DFT-r2SCAN predicts that Fe4Cu5 (I4/mmm) has a formation energy per atom of 0.12 eV/atom.